Simulation summary

- BN (F-43m), Si on B's site next to a vacancy of N, charge -1, spin 1/2, about C1 symmetry, nucleus: B with 3 N at 1.54 to 1.62 Å and 1 Si at 2.00 Å, 2.72 Å from the atom with the most spin: r2SCAN on HSE06 geometries (remark: in a test radical the isotropic part was over 25% off the all-electron value) isotropic hyperfine parameter a for ¹¹B 32.7 MHz, dipolar hyperfine coupling T of ¹¹B (A∥ = a$_{iso}$ + 2T) 5.14 MHz